Computed values

N3Cl in Cmc21, at 2 GPa by HSE06+D3 -> electron effective mass 1.26 electron masses
Cs2ZrClBr5 in I4mm by OFR2 (remark: doubtful) -> electron effective mass 1.60 electron masses